Calculated properties

formula; space group; functional; formation energy per atom [eV/atom]
ZrNb2RuSi4; Pm; optB88-vdW; -0.45